Within LAK on r²SCAN geometries, an O atom (bonded to 2 In and 1 Ga at 1.82 to 2.16 Å) in reduced-density amorphous InGaZnO4 (ρ = 4.75 g cm⁻³) (defect-free, melt-quenched sample 2) (remark: such values missed their lab check; a learned potential made the glass) is found to have a quadrupole coupling C_Q of ¹⁷O of 4.77 MHz.